First-principles data

the reaction AlH3(N(CH3)3)* → AlH2(N(CH3)3)* + H* on Al-terminated RuAl(100) precovered with 14.9 Al per nm² (surface cell area 1.07 nm²) was studied in harmonic transition-state theory on r2SCAN+rVV10//rev-vdW-DF2 (remark: the same calculation in rev-vdW-DF2 missed its lab check on clean surfaces' barriers; the layer is metastable; may be too fast, as any rise to the separated fragments isn't counted), where its log10 of the reaction probability per collision from the gas (300 °C) equals 0.0.
Within RPBE//rev-vdW-DF2, SiBr₃N(CH₃)₂(a) → SiBr₂N(CH₃)₂(a) + Br(a) on the Si-terminated (10-12) face of TaSi₂ is found to have an energy of the transition state relative to the gas-phase reactant of 1.14 eV.
A Zn atom (bonded to 3 O; to 4 O without the defect; 1.81 Å from the defect) at an O vacancy holding one H (charge -1; as H on metal; the missing O was bonded to 1 Ga and 2 Zn; nearest metals Ga at 1.5 Å, Zn at 1.7 Å, Zn at 1.8 Å, Zn at 2.7 Å and Ga at 3.3 Å) in a-In–Ga–Zn–O with cation ratio In:Ga:Zn = 1:3:6 was studied in r²SCAN (remark: such values missed their lab check; a learned potential made the glass; metals trap two of the electrons, and in HSE06 such forms are almost never as stable as charge +1), where its quadrupole coupling C_Q of ⁶⁷Zn equals -33.8 MHz and its field-gradient asymmetry η equals 0.77.
NaAuGe (space group Imm2) (r2SCAN-relaxed structure, a < b < c) was studied in HSE, where its product ρλ of resistivity and mean free path (constant mean free path, along a) equals 13.2 ×10⁻¹⁶ Ω m², its product ρλ of resistivity and mean free path (constant mean free path, along b) equals 36.6 ×10⁻¹⁶ Ω m², its product ρλ of resistivity and mean free path (constant mean free path, along c) equals 18.9 ×10⁻¹⁶ Ω m² and its product ρλ of resistivity and mean free path (constant mean free path, from the conductivity's mean over directions) equals 19.2 ×10⁻¹⁶ Ω m².
Ta(Si) in zinc-blende Si₀.₅Ge₀.₅ (space group F-43m) (ordered-alloy cell, spin magnetization 0 μB with defect charge +1 and 1 μB with defect charge 0, defect charge +1 taken in a metastable atomic arrangement) was studied in HSE (remark: such values missed their lab check), where its relaxation energy (charge +1, from the geometry of charge 0) equals 0.03 eV, its Huang Rhys factor (charge +1, from the geometry of charge 0) equals 1.6, its effective phonon energy (charge +1, along the +1/0 configuration coordinate) equals 20 meV, its relaxation energy (charge 0, from the geometry of charge +1) equals 0.03 eV, its Huang Rhys factor (charge 0, from the geometry of charge +1) equals 1.6 and its effective phonon energy (charge 0, along the +1/0 configuration coordinate) equals 20 meV.
Within transition-state theory on optB88-vdW//r2SCAN+rVV10, the reaction Si-H* + HfCp2Cl2 → Si-Hf(C5H5)Cl2* + CpH (HfCp2Cl2 = dichlorobis(cyclopentadienyl)hafnium) on Si(100)-(2×1):H with one H per dimer atom (lateral cell area 1.18 nm², under 10 Pa of gas) (remark: r2SCAN+rVV10 missed its lab check on sticking probabilities; with estimated vibrations) is found to have a log10 of the rate constant of the reaction from the adsorbed state in s⁻¹ (250 °C) of -7.7.
Within r2SCAN+rVV10, the reaction AlEt3 → AlEt2* + Et* (AlEt3 = triethylaluminium) at a full inhibitor layer of (dimethylamino)trimethylsilane (bound by SiMe3(NMe2) → SiC5H14N* + ½ H2; 1.9 per nm²), less one molecule per cell, on bare Ru(0001) (1.57 nm² cell) is found to have a reacting Al-C distance at the transition state of 3.43 Å, a reacting Al-Ru distance at the transition state of 3.06 Å and a reacting C-Ru distance at the transition state of 2.15 Å.
An In atom (bonded to 5 O; 3.86 Å from the defect) at interstitial H (charge +1; as a hydroxyl; nearest metals Ga at 2.4 Å, In at 2.7 Å, Ga at 3.0 Å, Ga at 3.0 Å and In at 3.1 Å) in amorphous In-Ga oxide (In:Ga = 1:1) was studied in r²SCAN (remark: such values missed their lab check, which had only other elements; a learned potential made the glass), where its quadrupole coupling C_Q of ¹¹⁵In equals -305 MHz and its field-gradient asymmetry η equals 0.70.
Within transition-state theory on rev-vdW-DF2//r2SCAN+rVV10, the reaction O-H* + ZrCl4 → O-ZrCl3* + HCl at a full inhibitor layer of (dimethylamino)trimethylsilane (bound by SiMe3(NMe2) + H* → SiC3H9* + C2H7N; 2.8 per nm²) on a-SiO₂ slab with 4.1 surface OH per nm² (lateral cell area 1.45 nm², under 10 Pa of gas) (remark: not checked against measurements; one patch of a glass that a learned potential made; the slab has a lower form; with estimated vibrations) is found to have a Arrhenius activation energy of the reaction from the adsorbed state (250 °C) of 1.15 eV, a log10 of the rate constant of the reaction from the adsorbed state in s⁻¹ (250 °C) of 0.0, a log10 of the reverse rate constant in s⁻¹ (250 °C) of 10.8 and a log10 of the reaction probability per collision (250 °C) of -13.4.
Within r2SCAN+rVV10//rev-vdW-DF2, the reaction Co(CO)* → Co* + CO* on Si-terminated CoSi2(111) precovered with 2.7 Co per nm² (surface cell area 1.12 nm²) (remark: the same calculation in rev-vdW-DF2 missed its lab check on clean surfaces' barriers; may include the slab's own magnetism; only an estimate, as no saddle converged) is found to have an activation barrier from the adsorbed reactant of 1.18 eV and an energy of the transition state less that on the clean surface, both relative to the gas of -0.18 eV.
Within HSE, F on O's site next to F on O's site in HfO2 (space group Pca21) (in its lowest form at each charge) (remark: the pair may not be bound; not checked against measurements) is found to have a lowest principal value of the elastic dipole (positive if it expands the crystal) (charge +2, Fermi level at the valence band top) of -3.3 eV, a middle principal value of the elastic dipole (positive if it expands the crystal) (charge +2, Fermi level at the valence band top) of 1.9 eV and a highest principal value of the elastic dipole (positive if it expands the crystal) (charge +2, Fermi level at the valence band top) of 7.9 eV.
Within ωB97X-D3(BJ), gaseous IrBr⁺ (quartet, cation of: iridium monobromide) is found to have a zero-point energy of 0.021 eV and a harmonic wavenumber of 333 cm-1.